At the r²SCAN level, the (110) InCuRhNb surface (F-43m) (11.1-Å-thick slab) shows an E<sub>surf</sub> of 1.77 J/m².

At the LDA level, the (10-10) surface of InAl2P2As (P63mc) (10.4 Å film) shows an IP of 5.08 eV.

At the r²SCAN level, the Rh<sub>Sn</sub><sup>×</sup> defect (site 1 of 3) in Sn<sub>4</sub>Ir<sub>3</sub>RhBa<sub>2</sub> (P-4m2) (30 atoms/cell) shows a DOS near E<sub>F</sub> (about ±0.4 eV) of 0.619 states/eV per atom.

At the r²SCAN level, the V<sub>Pd</sub><sup>×</sup> defect (6-fold site) in AgPdO<sub>2</sub> (P2/m) (relative to the pure elements, supercell of 24 atoms) shows an E<sub>f</sub> of 4.44 eV.

According to GGA-PBEsol, the As<sub>Si</sub> defect (site 1 of 2) in Ag<sub>4</sub>LaCaSi<sub>4</sub> (P4/mmm) (substituted fraction x = 1/16) has a DOS near E<sub>F</sub> (about ±0.4 eV) of 0.269 states/eV per atom.

According to r²SCAN, V<sub>5</sub>TiS<sub>6</sub> (P-31m) has a mass density of 5.062 g/cc, a mean nearest-neighbor separation of 2.389 Å, an a of 5.540 Å, a cell length c of 6.109 Å, a mean nearest-neighbour (NN) distance of titanium for a coordination number of 6 of 2.419 Å and a mean nearest-neighbour (NN) distance of vanadium for a coordination number of 6 of 2.392 Å.

At the MACE-MPA-0 (machine-learned potential) level, the V<sub>Cr</sub><sup>×</sup> defect (next to 4 C and 2 N) in TiCrCN (P-1) (relative to the pure elements, supercell of 32 atoms) (remark: doubtful) shows an E<sub>f</sub> of 3.05 eV.

At the r2SCAN+SOC level, the (11-20) Ga<sub>4</sub>InPSb<sub>4</sub> surface (R3m) (4.3-Å-thick slab) shows an IP of 5.16 eV.